Computed values

| Crystal | Space group | Theory | Shear modulus [GPa] | Young's modulus [GPa] |
|---|---|---|---|---|
| TiGe2F8 | C2/c, No. 15 | r2SCAN+U+rVV10 | 11.1 | 28.4 |
| W2Mo3Si3 | I4/m | r2SCAN meta-GGA | 134 | 345 |